Calculated properties

* TaReO6 (R-3, no. 148): r2SCAN+rVV10 density 7.55 g/cm³, energy above competing phases 29 meV/atom, cohesive energy 6.45 eV/atom
* cubic perovskite caesium calcium fluoride (Pm-3m, no. 221): PBEsol ΔSCF Stokes shift of Ce³⁺ 0.42 eV